Computed values

With DFT (LDA), we obtain for Rb2NbSeCl5 (#107) (remark: doubtful: it includes the strain energy of another functional's geometry) an enthalpy of formation of -1.81 eV per atom.

With DFT-r2SCAN, we obtain for ZnSnSeTe (I-4m2) (remark: doubtful: it includes the strain energy of another functional's geometry) an enthalpy of formation of -0.26 eV per atom.

With DFT-PBEsol, we obtain for MnFe2Co (I4/mmm) (remark: doubtful) an enthalpy of formation of -0.02 eV per atom.

With DFT-PBEsol, we obtain for KSnAs (#186) an enthalpy of formation of -0.39 eV per atom.

Calculations on Hg3CdS2Se2 (#35) with DFT-PBEsol yield an enthalpy of formation of -0.31 eV per atom.

With SevenNet-l3i5+D3(BJ) (machine-learned potential), we obtain for CaSbO3 (#148) an enthalpy of formation of -2.13 eV per atom.

Calculations on 2H-TaTe2 with RPA@r²SCAN yield an enthalpy of formation of -0.42 eV per atom.

Calculations on SrMg2Au2Pb2 (#166) with optB88-vdW (remark: doubtful: it includes the strain energy of another functional's geometry) yield an enthalpy of formation of -0.43 eV per atom.

Calculations on EuCo4P3 (#123) with DFT-PBEsol yield an enthalpy of formation of -0.89 eV per atom.

With DFT (LDA), we obtain for TaCo3Al2 (#123) an enthalpy of formation of -0.54 eV per atom.

Calculations on MgSc3Rh3Zn2 (#38) with WC (remark: doubtful: it includes the strain energy of another functional's geometry) yield an enthalpy of formation of -0.66 eV per atom.

With PET-OMat-S (machine-learned potential), we obtain for Mg3RuAu2 (#123) an enthalpy of formation of -0.34 eV per atom.

With DFT-HSE06, we obtain for TiNiGe (#187) an enthalpy of formation of -0.63 eV per atom.

Calculations on Zr3Ta3Ir2 (#25) with PET-MAD-S 1.6 (machine-learned potential) yield an enthalpy of formation of -0.43 eV per atom.

With DFT-HSE06, we obtain for PbZn4S5 (#139) (remark: doubtful: it includes the strain energy of another functional's geometry) an enthalpy of formation of -0.49 eV per atom.

With DFT-r2SCAN, we obtain for Au6CdBi (#25) an enthalpy of formation of -0.03 eV per atom.

Measurements on CaO6I2 (P21/c) find a formation enthalpy of -1002.5 kJ/mol (single crystal, 298 K). Calculations on CaO6I2 (C2/c) with r²SCAN+rVV10 yield an enthalpy of formation of -1.24 eV per atom.

Experimentally, LaBi (NaCl type, Fm-3m) has a formation enthalpy of -53 kcal/mol. Calculations on B2 LaBi with MACE-MPA-0 (machine-learned potential) yield an enthalpy of formation of -0.85 eV per atom.

Calculations on Sc3SnC2 (#194) with DFT-PBEsol yield an enthalpy of formation of -0.60 eV per atom.

With PET-MAD-S 1.6 (machine-learned potential), we obtain for Pb7SnSe8 (Fm-3m) an enthalpy of formation of -0.65 eV per atom.

Calculations on MgZnO2 (#6) with r²SCAN+rVV10 (remark: doubtful: it includes the strain energy of another functional's geometry) yield an enthalpy of formation of -2.33 eV per atom.

Calculations on Li2CrI4 (C2/m) with DFT-HSE06 yield an enthalpy of formation of -1.16 eV per atom.

With PET-OMAD-S (machine-learned potential), we obtain for Sc4CSeS2 (#67) an enthalpy of formation of -1.58 eV per atom.

With PET-OMat-S (machine-learned potential), we obtain for Co3Ni4Pt (#10) an enthalpy of formation of -0.03 eV per atom.

With MACE-MPA-0 (machine-learned potential), we obtain for VRuCoNi (#47) an enthalpy of formation of -0.18 eV per atom.

Calculations on Ta2Co3NiSi4 (#115) with DFT-r2SCAN yield an enthalpy of formation of -0.45 eV per atom.

Calculations on CoRhNi4Zn2C2 (#139) with DFT-HSE06 yield an enthalpy of formation of -0.04 eV per atom.

Calculations on NdGa2Sb (#123) with DFT-r2SCAN yield an enthalpy of formation of -0.56 eV per atom.

Calculations on CaNiF6 (#148) with DFT-PBEsol yield an enthalpy of formation of -2.39 eV per atom.

With DFT-r2SCAN, we obtain for Ag2HgSnS4 (Ama2) an enthalpy of formation of -0.30 eV per atom.

Calculations on YAgAl (P-6m2) with DFT-PBEsol yield an enthalpy of formation of -0.45 eV per atom.

With SevenNet-l3i5 (machine-learned potential), we obtain for Nb2Pd (#129) an enthalpy of formation of -0.24 eV per atom.